DFT results

formula & case & method & remark & axial ⁹¹Zr hyperfine coupling b (A∥ = a + 2b) [MHz] \\
\hline
monoclinic ZrO2 & pair made of H in an interstitial position and N on the O site (H_i–N_O), charge +1, spin 1/2, on the O site with 3 Zr at a mean 2.09 Å, about C1 symmetry, nucleus: Zr with 6 O at 2.05 to 2.23 Å and 1 N at 2.37 Å, 2.37 Å from the atom with the most spin & r2SCAN on HSE06 geometries & this charge is never the stable one; the isotropic part lacks core polarization; in a test radical the isotropic part was over 25% off the all-electron value & -4.22 \\